Calculated properties

amorphous oxide of In and Ga in the atomic ratio 1:2, O atom (bonded to 1 In and 2 Ga; 2.58 Å from the defect) at interstitial H (charge -1; as H on metal; nearest metals In at 1.8 Å, In at 1.9 Å, Ga at 2.6 Å, Ga at 3.0 Å and Ga at 3.1 Å) by LAK on r2SCAN geometries (remark: such values missed their lab check; a learned potential made the glass; usually not the lowest form at this charge; includes a lasting rearrangement of the glass) → ¹⁷O NMR quadrupolar coupling parameter C_Q 4.69 MHz
4H-SiC [No. 186], chlorine–magnesium defect pair (ClC–MgSi), ground-state structure at each charge state q by DD-r2SCAN (remark: not checked against measurements) → lowest principal value of the force dipole tensor at defect charge q = 0 (positive when it dilates the crystal) 19.6 eV, middle principal value of the elastic dipole tensor P_ij at q = 0 (positive = expands the crystal) 25.5 eV, maximum eigenvalue of the elastic dipole tensor P_ij for q = 0 (positive = expansive) 28.6 eV
O vacancy with 2 added H atoms near the monoclinic HfO2(001)/amorphous SiO2 interface, distance to interface 1 = 0.7 Å, in m-HfO2 by HISS (remark: one site in one model; not checked against measurements) → E_b relative to 2 free H atoms (positive if bound), at fixed charge q = +2 5.18 eV, E_b relative to 2 free H atoms (positive if bound), at fixed charge q = +1 3.89 eV, E_b relative to 2 free H atoms (positive if bound), at fixed charge q = 0 5.99 eV, binding energy (positive if bound) relative to 2 free H atoms (Fermi level at mid-gap of monoclinic HfO2) 5.18 eV, binding energy (positive if bound) relative to 2 free H atoms (Fermi level at the CBM of monoclinic HfO2) 6.43 eV
Ge(110), with one H on each top Ge atom, etch step (*Ge)(*GeH)GeCl2 → the surface without it + GeCl2(g) (GeCl2 leaving; once the site has reacted with 1 HCl), 1.36 nm² cell by rev-vdW-DF2//r2SCAN+rVV10 (remark: r2SCAN+rVV10 missed its lab check on desorption) → reaction energy ΔE with the products at infinite separation 0.41 eV, energy required to desorb the volatile reaction product 0.44 eV
(0001)-oriented β-Si3N4 with surface concentrations of 6.0 × 10¹⁴ NH2/cm² and 6.0 × 10¹⁴ NH/cm², C atom (in a molecule with no bond to the surface; bonded to 3 H and N; one of 6 alike) of intact adsorbed ZrCp(NMe2)3, coverage 0.67 × 10¹⁴ cm⁻² by PBEsol ΔSCF on r2SCAN+rVV10 geometries (remark: not checked against measurements) → C 1s core-level shift (CLS) referenced to C with 3 H and one N as bonded neighbors in an isolated ZrCp(NMe2)3 molecule -1.06 eV
vapor-phase oxidative addition (OA) step IrCl3 + SiH2Cl2 → IrH(SiHCl2)Cl3 by transition-state theory with Eckart tunneling on CCSD(T)//ωB97X-D3(BJ) (remark: the same calculation in ωB97M-V missed its lab check on rates; overstated, as the saddle lies below the reactants; may be far slower at low pressure; another path may be far faster; strong spin-orbit coupling is left out; its basis overbinds saddles with such heavy atoms, so the barrier is probably too low) → log₁₀ of the second-order rate constant (cm³ molecule⁻¹ s⁻¹) in the infinite-pressure limit at 100 °C -12.3, log₁₀ of the second-order rate constant (cm³ molecule⁻¹ s⁻¹) in the infinite-pressure limit at 200 °C -12.9, log₁₀ of the second-order rate constant (cm³ molecule⁻¹ s⁻¹) in the infinite-pressure limit at 300 °C -13.2, log₁₀ of the second-order rate constant (cm³ molecule⁻¹ s⁻¹) in the infinite-pressure limit at 400 °C -13.5
C vacancy with added 2 H near the interface of nitrided SiO2 on the polar faces of 4H-SiC, nitrided SiO2/4H-SiC interface 1 (Si face, (0001)), 3.8 Å into the 4H-SiC by r²SCAN (remark: one site in one model; not checked against measurements) → binding energy (positive if bound) relative to 2 free H atoms (Fermi level at mid-gap of 4H-SiC) 4.96 eV, binding energy (positive if bound) relative to 2 free H atoms (Fermi level at the CBM of 4H-SiC) 4.08 eV
NH2/OH/NH-terminated a-Si2N2O (1.7, 3.4 and 3.4 groups/nm², respectively), etch step (*NH)(*O)Si(OH)2 + H2O(g) + H2O(g) → (*NH)Si(OH)3 + *OH + H2O(g) (H2O breaking the Si-O back bond, with a second H2O as the proton's relay; once the site has reacted with 1 H2O), Si center with bond distances of 1.62, 1.63 and 1.66 Å to O and 1.71 Å to N before reaction, 1.66 Å bond cleaved, 1.18 nm² simulation cell by HSE06-D3(BJ)//r2SCAN+rVV10 (remark: its edge-sharing tetrahedra may be unusually reactive; one patch of a glass that a learned potential made; one site of one small amorphous model; the surface is metastable, as it has a lower form) → calculated thin-slab band gap including surface states after the reaction step and removal of any gaseous product 5.04 eV, slab HOMO energy vs. vacuum after reaction, with any gas-phase product removed -5.97 eV, vacuum-referenced energy of the slab's lowest unoccupied state after reaction and desorption of any volatile product -0.92 eV
O1 Zn1, nitrogen–sulfur defect pair (NO–SO), charge +2, spin 1/2, about C1 symmetry, nucleus: Zn with 2 O at 1.85 to 1.86 Å, 1 N at 2.07 Å and 1 S at 2.38 Å, 2.07 Å from the atom with the most spin by DD-PBE0 on HSE06 geometries (remark: the isotropic part lacks core polarization) → a_iso(⁶⁷Zn) -7.86 MHz, ⁶⁷Zn anisotropic hyperfine constant b (A∥ = a + 2b) 5.63 MHz
C1 Ta2 [No. 164], niobium impurity atoms dissolved, chemical potentials bounded by the elemental phases or spontaneous vacancy formation, competing compounds not considered by PBEsol on r2SCAN geometries (remark: the same calculation in r2SCAN missed its lab check) → activation energy for Ta-vacancy-mediated diffusion at equilibrium under Ta-rich conditions, referenced to the most stable site 8.79 eV, equilibrium activation energy for diffusion by the Ta vacancy mechanism, relative to its most stable site (C-rich limit) 7.79 eV
amorphous In-Ga-Zn-O (In:Ga:Zn = 1:3:2), random atom, without defects by r2SCAN ΔSCF (remark: not checked against measurements; a learned potential made the glass) → Ga 2p ⟨ΔE_b⟩ over 16 sites (zero at the mean Ga binding energy of the film without defects) -0.05 eV, Ga 2p core-level binding energy shift relative to the Ga average in the defect-free film (minimum over 16 sites) -0.54 eV, highest of 16 site-resolved gallium 2p binding-energy shifts, with the gallium mean in the defect-free film taken as zero 0.33 eV, 1σ scatter in ΔE_B(Ga 2p) over 16 sites 0.21 eV, ΔE_B(Ga 2p) relative to the Ga average in the defect-free film (mean of the 13 sites coordinated to 4 O) -0.04 eV, ΔE_B(Ga 2p) relative to the Ga average in the defect-free film (mean of the 3 sites coordinated to 5 O) -0.08 eV
OH-functionalized Si(111) surface with one group bonded to each top-layer Si, band of the symmetric Si-O stretch of O bonded to two Si (mixed with the symmetric Si-C stretch of CH3 bonded to Si; one mode per cell) at the reacting site after the step O-H* + SiMe3(NMe2) → O-SiMe3* + HNMe2, 1.2 nm² surface cell by PBEsol (remark: an idealized termination; the product may have lower forms) → mean length of the bonds involved in the stretch 1.650 Å
bare Al(111), ordered monolayer of the carboxylic acid C12H24O3 (R-COOH → RCOO* + ½ H2, R = 11-hydroxyundecyl), 4.15 molecules per nm², 2 per cell by rev-vdW-DF2 (remark: this kind of calculation missed its lab check; such tilts were far too large) → mean chain tilt from the substrate normal 43 °
amorphous oxide of Ga and Zn in the atomic ratio 5:1, O atom (bonded to 2 Ga and 1 Zn at 1.84 to 1.99 Å), defect-free, melt-quenched sample 7 by r2SCAN with semicore states (remark: such values missed their lab check; a learned potential made the glass) → ¹⁷O NMR quadrupolar coupling parameter C_Q 5.01 MHz
aqueous conversion of [Ba(C4H4O6)(OH)(H2O)5]⁻ (distorted dodecahedral, singlet, ligand bound by 2 carboxyl O, protonated at alcohol O ×2) to [Ba(C4H4O6)(OH)(H2O)4]⁻ (capped trigonal prismatic, singlet, ligand bound by 2 carboxyl O, protonated at alcohol O ×2), balanced by liquid water; ligand, in any protonation state: L-tartrate by ωB97M-V/SMD//B3LYP-D4 with no outer waters (remark: not checked against measurements) → standard Gibbs energy difference (products − reactants) at 25 °C 2.0 kJ/mol
non-crystalline InGaZnO4 formed by cooling at 3 kelvin per picosecond, O atom (bonded to 3 In and 1 Ga; 2.79 Å from the defect) at an O vacancy (charge 0; the missing O was bonded to 2 In and 1 Ga; nearest metals In at 1.4 Å, In at 2.3 Å, Ga at 2.4 Å, In at 3.1 Å and Zn at 3.2 Å) by LAK on r2SCAN geometries (remark: such values missed their lab check; a learned potential made the glass) → ¹⁷O NMR quadrupolar coupling parameter C_Q 3.89 MHz
Ce1 O2 [No. 225], CaF2-type, under uniaxial tensile stress along [100] by r²SCAN (remark: this method missed its lab check; run without spin, though a magnetic state lies lower at the highest stress; in r2SCAN an instability sets in before the peak) → ideal tensile strength (first maximum of the true stress) 77.2 GPa, normalised ideal strength σ_id/E 0.246
gas-phase oxygen atom transfer reaction RhH(PF3)3 + N2O → RhH(O)(PF3)3 + N2 by ωB97X-D3(BJ) (remark: a species has a lower, rearranged form; a species is a high-lying triplet, not what would really form) → reaction entropy change ΔS at 298 K and a pressure of 1 bar 9.0 J/(mol K), ZPE contribution to the enthalpy of reaction -9.8 kJ/mol
ordered In0.5Al0.5P [No. 115], titanium-on-indium substitution (TiIn) by r2SCAN with HSE06 band edges (remark: less sure for a partly filled d or f shell; this method missed its lab check) → (0/1+) defect level above the top of the valence band 0.96 eV, (0/1+) defect level below the bottom of the conduction band 1.31 eV, (1-/0) defect level above the top of the valence band 1.85 eV, (1-/0) defect level below the bottom of the conduction band 0.42 eV
In1 P1, silicon–vacancy defect pair (SiIn–VP), charge +1, spin 1/2, about Cs symmetry, nucleus: In with 4 P at 2.54 to 2.61 Å, 4.03 Å from the atom with the most spin, mean of 2 alike by HSE06 (remark: the isotropic part lacks core polarization) → ¹¹⁵In HFC tensor principal value closest to zero 150 MHz, ¹¹⁵In A-tensor principal component (middle in magnitude) 152 MHz, principal ¹¹⁵In hyperfine coupling constant of largest magnitude 194 MHz
substitutional fluorine impurity (F_O) in amorphous In-Ga-Zn-O of composition In:Ga:Zn = 2:1:3, avg. over sites by r²SCAN (remark: a learned potential made the glass; not checked against measurements; a lower hop is often missed; one hop doesn't show how mobile it is) → lowest energy barrier for one F jump between sites at charge state +1 1.72 eV
ordered Ga0.25Al0.75P [No. 215], sodium-on-gallium substitution (NaGa), alloy with ordered site occupancies by HSE06 → free-to-bound emission linewidth at 300 K (electron capture in charge state -1) 0.33 eV
La atom dissolved interstitially in amorphous Ni55W45, starting positions at the largest voids, after relaxation, mean over sites by PBEsol on r2SCAN geometries (remark: the same calculation in r2SCAN missed its lab check; a learned potential made the glass; single hops understate the barrier to diffusion) → min E_m (single hop) 2.46 eV
monoclinic HfO2 [P21/c], Si on Hf's site next to Sr on Hf's site, charge -1, spin 1/2, about C1 symmetry, nucleus: O with 1 Si at 1.73 Å, 1 Hf at 2.26 Å and 1 Sr at 2.61 Å, 2.08 Å from the atom with the most spin by HSE06 (remark: this charge is never the stable one) → ¹⁷O A-tensor eigenvalue of smallest magnitude -4.57 MHz, ¹⁷O HFC principal value A_ii (second largest in magnitude) -5.07 MHz, oxygen-17 hyperfine interaction tensor eigenvalue farthest from zero -232 MHz, A_iso^core(¹⁷O) 64.6 MHz